With harmonic transition-state theory on r2SCAN+rVV10//rev-vdW-DF2, we obtain for splitting of CH$_2$C(C)C(CHC)CHCHCC* into co-products CCHCCHCHCC* and CH$_2$CC* on the (10$\bar{1}$1) face of ruthenium (remark: the same calculation in rev-vdW-DF2 missed its lab check on barriers) a log10 of the forward rate constant in s⁻¹ at 200 °C of 5.4, a log10 of the forward rate constant in s⁻¹ at 300 °C of 6.6, a log10 of the forward rate constant in s⁻¹ at 400 °C of 7.5 and a base-10 logarithm of the per-site reverse rate constant in s⁻¹ at 300 °C and unit coverages of 0.7.
Calculations on the dissociation step *CCCHCHCC → *CCHCHCC + *C on the (321) facet of Mo with harmonic transition-state theory on r2SCAN+rVV10//rev-vdW-DF2 (remark: the same calculation in rev-vdW-DF2 missed its lab check on barriers) yield a log10 of the forward rate constant in s⁻¹ at 200 °C of 2.3, a log10 of the forward rate constant in s⁻¹ at 300 °C of 4.1, a log10 of the forward rate constant in s⁻¹ at 400 °C of 5.5 and a base-10 logarithm of the per-site reverse rate constant in s⁻¹ at 300 °C and unit coverages of 0.9.
Calculations on the reaction TaF4* → TaF3* + F* on N-terminated ε-TaN(10-11) with harmonic transition-state theory on RPBE//rev-vdW-DF2 yield a log10 of the forward rate constant in s⁻¹ at 200 °C of 8.7, a log10 of the forward rate constant in s⁻¹ at 300 °C of 9.5, a log10 of the forward rate constant in s⁻¹ at 400 °C of 10.1 and a base-10 logarithm of the per-site reverse rate constant in s⁻¹ at 300 °C and unit coverages of 3.4.
With harmonic transition-state theory on r2SCAN+rVV10//rev-vdW-DF2, we obtain for cyclo[C(CH$_2$CH$_3$)(SiH)CHCHCHCH]* → EtCp* + SiH* on Si-terminated NiSi$_2$(111) (remark: the same calculation in rev-vdW-DF2 missed its lab check on barriers; no saddle, as the path falls straight to the products) a log10 of the forward rate constant in s⁻¹ at 200 °C of 7.8, a log10 of the forward rate constant in s⁻¹ at 300 °C of 8.9, a log10 of the forward rate constant in s⁻¹ at 400 °C of 9.6 and a base-10 logarithm of the per-site reverse rate constant in s⁻¹ at 300 °C and unit coverages of 8.9.
Calculations on the reaction SiF2I2* → SiF2I* + I* on Si-terminated C54-TiSi2(111) with harmonic transition-state theory on optB88-vdW//rev-vdW-DF2 (remark: the same calculation in rev-vdW-DF2 missed its lab check on barriers) yield a log10 of the forward rate constant in s⁻¹ at 200 °C of 10.3, a log10 of the forward rate constant in s⁻¹ at 300 °C of 10.7, a log10 of the forward rate constant in s⁻¹ at 400 °C of 11.0, a base-10 logarithm of the per-site reverse rate constant in s⁻¹ at 300 °C and unit coverages of 1.5 and a log10 of the reaction probability per incident gas molecule at 300 °C of -1.7.
Calculations on the fragmentation of surface-bound Ir(acac)(CO)$_2$ into Ir(CO)$_2$ and acac adsorbates on iridium (111) (acac: acetylacetonate) with harmonic transition-state theory on RPBE//rev-vdW-DF2 (remark: a much lower path may exist; DFT didn't follow the whole path) yield a log10 of the forward rate constant in s⁻¹ at 200 °C of -2.7, a log10 of the forward rate constant in s⁻¹ at 300 °C of -0.1, a log10 of the forward rate constant in s⁻¹ at 400 °C of 1.8, a base-10 logarithm of the per-site reverse rate constant in s⁻¹ at 300 °C and unit coverages of 4.0 and a log10 of the reaction probability per incident gas molecule at 300 °C of -10.4.
Calculations on the reaction CH3C(O)NCH2* + O* → CH3C(O)NCH* + OH* on Cu(111) with harmonic transition-state theory on RPBE//rev-vdW-DF2 yield a 200 °C forward rate constant per site at unit coverages, log10(k/s⁻¹) of 4.3, a 300 °C forward rate constant per site at unit coverages, log10(k/s⁻¹) of 5.9, a 400 °C forward rate constant per site at unit coverages, log10(k/s⁻¹) of 7.0 and a base-10 logarithm of the per-site reverse rate constant in s⁻¹ at 300 °C and unit coverages of 6.9.
Calculations on CH$_3$CCCCH$_3$(ads) → CH$_3$CCCCH$_2$(ads) + H(ads) on CoSi$_2$(110) with mixed Co/Si termination with harmonic transition-state theory on RPBE//rev-vdW-DF2 yield a log10 of the forward rate constant in s⁻¹ at 200 °C of 3.1, a log10 of the forward rate constant in s⁻¹ at 300 °C of 4.6, a log10 of the forward rate constant in s⁻¹ at 400 °C of 5.7 and a base-10 logarithm of the per-site reverse rate constant in s⁻¹ at 300 °C and unit coverages of 7.3.
With harmonic transition-state theory on rev-vdW-DF2, we obtain for ring-opening reaction of cyclo[C(O)CCHCHCHCCH$_2$CH$_2$]* to adsorbed CCHCHCHCCH$_2$CH$_2$CO over Rh(211) (remark: this method missed its lab check on barriers) a log10 of the forward rate constant in s⁻¹ at 200 °C of 3.2, a log10 of the forward rate constant in s⁻¹ at 300 °C of 4.9, a log10 of the forward rate constant in s⁻¹ at 400 °C of 6.1 and a 300 °C reverse rate constant, log10(k/s⁻¹) of 0.2.
Calculations on CHCHCHCCH* → CHCHCCH* + CH* on the Si-terminated (10$\bar{1}$1) surface of hexagonal MoSi$_2$ with harmonic transition-state theory on RPBE//rev-vdW-DF2 yield a log10 of the forward rate constant in s⁻¹ at 200 °C of -2.1, a log10 of the forward rate constant in s⁻¹ at 300 °C of 0.6, a log10 of the forward rate constant in s⁻¹ at 400 °C of 2.5 and a base-10 logarithm of the per-site reverse rate constant in s⁻¹ at 300 °C and unit coverages of -1.6.
Calculations on the reaction MoBr* → Mo* + Br* on Si-terminated Mo3Si(110) with harmonic transition-state theory on optB88-vdW//rev-vdW-DF2 (remark: the same calculation in rev-vdW-DF2 missed its lab check on barriers) yield a log10 of the forward rate constant in s⁻¹ at 200 °C of 3.3, a log10 of the forward rate constant in s⁻¹ at 300 °C of 4.9, a log10 of the forward rate constant in s⁻¹ at 400 °C of 6.0 and a base-10 logarithm of the per-site reverse rate constant in s⁻¹ at 300 °C and unit coverages of 12.5.
With harmonic transition-state theory on rev-vdW-DF2, we obtain for Al(CH$_3$)F(a) → AlF(a) + CH$_3$(a), IrAl(110), Al/Ir termination (remark: this method missed its lab check on barriers) a log10 of the forward rate constant in s⁻¹ at 200 °C of 4.3, a log10 of the forward rate constant in s⁻¹ at 300 °C of 5.8, a log10 of the forward rate constant in s⁻¹ at 400 °C of 6.9 and a base-10 logarithm of the per-site reverse rate constant in s⁻¹ at 300 °C and unit coverages of 5.9.